Calculated properties

MnNi2Ir [#123] was studied in r2SCAN meta-GGA, where its absolute value of the spin moment μS at the Mn site (SOC included) equals 3.44 Bohr magnetons, its absolute value of the spin moment μS at the Ni site (SOC included) equals 0.56 Bohr magnetons, its absolute value of the spin moment μS at the Ir site (SOC included) equals 0.22 Bohr magnetons and its spin contribution to the total magnetic moment with SOC equals 4.68 μB per formula unit.